Calculated properties

the H-elimination step cyclo[C(CH2CH3)CH2CH2CH2CH]* → cyclo[C(CH2CH3)CH2CH2CHCH]* + H* on an Ru(10-11) slab was studied in optB88-vdW//rev-vdW-DF2 (remark: the same calculation in rev-vdW-DF2 missed its lab check), where its activation barrier from the adsorbed reactant equals 0.35 eV and its energy of the transition state relative to the gas-phase reactant equals -1.35 eV.
conversion of the ring species cyclo[CCHCHCHCH]* to cyclo[CCCHCHCH]* with release of H* onto Al/Ni-terminated NiAl(110) was studied in optB88-vdW//rev-vdW-DF2 (remark: the same calculation in rev-vdW-DF2 missed its lab check), where its activation barrier from the adsorbed reactant equals 0.69 eV.
the reaction cyclo[C(CF3)CHC(CF3)OSiO]* → SiOC(CF3)(CHC(CF3)(O))* on Rh(211) was studied in optB88-vdW//rev-vdW-DF2 (remark: the same calculation in rev-vdW-DF2 missed its lab check), where its activation barrier from the adsorbed reactant equals 0.54 eV.
TiNCl2* → TiNCl* + Cl* on N/Ti-terminated TiN(100) was studied in rev-vdW-DF2 (remark: this method missed its lab check), where its activation barrier from the adsorbed reactant equals 1.48 eV.
Within RPBE//rev-vdW-DF2, *NH2NH → *NH2N + *H over Mo(110) is found to have an activation barrier from the adsorbed reactant of 1.08 eV.
Within RPBE//rev-vdW-DF2, CH3NH* → CH3* + NH* on Ir(111) is found to have an activation barrier from the adsorbed reactant of 1.79 eV.
the reaction Al(EtCp)Cl2* → Al(EtCp)Cl* + Cl* on Al/Co-terminated CoAl(110) was studied in rev-vdW-DF2 (remark: this method missed its lab check), where its activation barrier from the adsorbed reactant equals 0.08 eV and its energy of the transition state relative to the gas-phase reactant equals -3.16 eV.
the Ta(CH3O)2(NH3)*-to-Ta(CH3OH)(CH3O)(NH2)* step on an ε-TaN(10-11) slab terminated by N atoms was studied in RPBE//rev-vdW-DF2, where its activation barrier from the adsorbed reactant equals 1.24 eV.
Within rev-vdW-DF2, the reaction Al(dmap)(CH3)* → Al(dmap)* + CH3* on Al-terminated θ-CuAl2(001) (dmap: 1-dimethylamino-2-propoxide) (remark: this method missed its lab check) is found to have an activation barrier from the adsorbed reactant of 0.51 eV.
the dissociation of adsorbed cyclo[CH(SiI3)CHCHCHCH] into adsorbed Cp and SiI3 on the Si-terminated C49-TiSi2(021) surface (lattice parameters a < c < b) was studied in rev-vdW-DF2 (remark: this method missed its lab check), where its activation barrier from the adsorbed reactant equals 0.95 eV and its energy of the transition state relative to the gas-phase reactant equals -0.41 eV.
Within RPBE//rev-vdW-DF2, SiH2OC(CH3)(CHC(CH3)(O))(a) fragmentation to acac(a) + SiH2(a) on (110)-oriented CsCl-type RuSi with Ru and Si in the terminating layer (acac: acetylacetonate) is found to have an activation barrier from the adsorbed reactant of 1.03 eV.
Within RPBE//rev-vdW-DF2, the reaction WCp2* → W(cyclo[CCHCHCHCH])(Cp)* + H* on W(110) is found to have an activation barrier from the adsorbed reactant of 0.43 eV.
Within RPBE//rev-vdW-DF2, the reaction ring-C6* → chain-C6* on Si-terminated MnP-type RhSi(011) (axes b < a < c) (chain-C6: a chain of bare carbon atoms, ring-C6: a ring of bare carbon atoms) is found to have an activation barrier from the adsorbed reactant of 0.63 eV.
the reaction Sc(Me-amd)2* → Sc(CH3NC(CH3)NCH2)(Me-amd)* + H* on Al/Sc-terminated Al3Sc(111) (Me-amd: N,N'-dimethylacetamidinate) was studied in r2SCAN+rVV10//rev-vdW-DF2 (remark: the same calculation in rev-vdW-DF2 missed its lab check), where its activation barrier from the adsorbed reactant equals 1.00 eV.
the reaction CCHCCHCO* → CHCCHC* + CO* on Co(0001) was studied in rev-vdW-DF2 (remark: this method missed its lab check), where its activation barrier from the adsorbed reactant equals 0.58 eV.
the reaction SiH3Cl* → SiH2Cl* + H* on Si-terminated tetragonal MoSi2(112) precovered with 12.1 O per nm² (1.24 nm² cell) was studied in rev-vdW-DF2 (remark: this method missed its lab check on clean surfaces' barriers; the surface itself rearranges; the layer has a lower arrangement that the search missed; may include a further rebuilding of the surface), where its activation barrier from the adsorbed reactant equals 1.42 eV and its reverse activation barrier from the separately adsorbed products equals 1.58 eV.
Within optB88-vdW//rev-vdW-DF2, SiH3CH3* → SiH2CH3* + H* on Co/Si-terminated CoSi(100) (remark: the same calculation in rev-vdW-DF2 missed its lab check; it probably has a faster way to split) is found to have an activation barrier from the adsorbed reactant of 0.23 eV and an energy of the transition state relative to the gas-phase reactant of -0.88 eV.
CH3NH* → CH3* + NH* on Cu(111) was studied in rev-vdW-DF2 (remark: this method missed its lab check), where its activation barrier from the adsorbed reactant equals 1.66 eV.
Within RPBE//rev-vdW-DF2, the reaction cyclo[CH(SiI)CHCHCHCH]* → cyclo[CH(Si)CHCHCHCH]* + I* on Ni/Si-terminated NiSi(111) (remark: the surface itself rearranges) is found to have an activation barrier from the adsorbed reactant of 0.31 eV.
the reaction Mo(NH2)Cp2* → MoCp2(NH)* + H* on Mo/N-terminated β-Mo2N(001) was studied in RPBE//rev-vdW-DF2, where its activation barrier from the adsorbed reactant equals 1.17 eV.
*SiHCl3 → *SiHCl2 + *Cl on t-WSi2(112) (tetragonal phase, Si-terminated) was studied in RPBE//rev-vdW-DF2 (remark: the reactant is unbound in this method, so this means little), where its activation barrier from the adsorbed reactant equals 0.67 eV.
Within optB88-vdW//rev-vdW-DF2, C2H5* → CH3* + CH2* over the Si-terminated (011) facet of PtSi (b < a < c) (remark: the same calculation in rev-vdW-DF2 missed its lab check) is found to have an activation barrier from the adsorbed reactant of 2.63 eV.